Simulation summary

clean a-HfO2 surface, reaction Hf(NEtMe)4 → Hf(NEtMe)3* + NEtMe* (Hf(NEtMe)4 = tetrakis(ethylmethylamido)hafnium), 1.19 nm² periodic slab model by r²SCAN+rVV10 (remark: not checked against measurements; one patch of a glass that a learned potential made) → reaction energy (from the separated reactants to the adsorbed products, with the surface annealed) -4.46 eV
H at an interstitial site in low-density amorphous InGaZnO4, ρ = 5.24 g cm⁻³, defect charge -1, H bridging two Zn at 1.71 and 1.75 Å, H to nearest O 2.88 Å by r²SCAN (remark: a learned potential made the glass; this method's wavenumbers just missed their lab check) → highest harmonic wavenumber of H 1396 cm-1, Bader charge of H -0.44 e